Simulation summary

When Li2MgBi intermetallic [F-43m] is calculated with DFT-r2SCAN, the largest local moment is 0.19 μ_B, the saturation magnetic polarisation J_s is 0.10 T, the absolute value of the spin polarization at E_F is 11 % and the magnetic energy difference ΔE = E_other − E_FM (lowest-energy other order) is 6 meV per magnetic atom.

We ran DFT-r2SCAN on calcium iron technetium oxide (Ca2FeTcO6) [P21/c] and found that its largest local moment is 3.80 μ_B, its saturation magnetic polarisation J_s is 0.31 T and its absolute value of the spin polarization at E_F is 100 %.

When CaYNi4 intermetallic [F-43m] is calculated with DFT-r2SCAN, the largest local moment is 0.11 μ_B, the saturation magnetic polarisation J_s is 0.04 T and the absolute value of the spin polarization at E_F is 28 %.

When V3Tc2F15 [R32] is calculated with r²SCAN+U, the largest local moment is 2.08 μ_B, the saturation magnetic polarisation J_s is 0.08 T and the absolute value of the spin polarization at E_F is 100 %.

We ran DFT-PBE on GdRh2Zn [Fm-3m] and found that its largest local moment is 6.90 μ_B, its saturation magnetic polarisation J_s is 0.00 T, its absolute value of the spin polarization at E_F is 0.0 % and its magnetic energy difference ΔE = E_other − E_FM (lowest-energy other order) is -5 meV per magnetic atom.

When Li12O5N2 [Pmmm] is calculated with DFT-r2SCAN, the largest local moment is 0.35 μ_B, the saturation magnetic polarisation J_s is 0.00 T and the magnetic energy difference ΔE = E_other − E_FM (lowest-energy other order) is -84.3 meV per magnetic atom.

We ran DFT-r2SCAN on YCo3Ga2 intermetallic [P6/mmm] and found that its largest local moment is 1.86 μ_B, its saturation magnetic polarisation J_s is 0.00 T, its absolute value of the spin polarization at E_F is 0.0 % and its magnetic energy difference ΔE = E_other − E_FM (lowest-energy other order) is -12 meV per magnetic atom.

When BaNdMo2O6 [P4/mmm] is calculated with DFT-PBE (remark: 4f moments left out), the largest local moment is 0.76 μ_B, the saturation magnetic polarisation J_s is 0.00 T, the absolute value of the spin polarization at E_F is 0.0 % and the magnetic energy difference ΔE = E_other − E_FM (lowest-energy other order) is -84 meV per magnetic atom.